Calculated properties

r²SCAN gives manganese niobium nitride (MnNb4N5) in R-3m, #166 (species: N2, start: crystal) (remark: the crystal is unstable) a mean energy to give off all its N2 of 4.72 eV per molecule.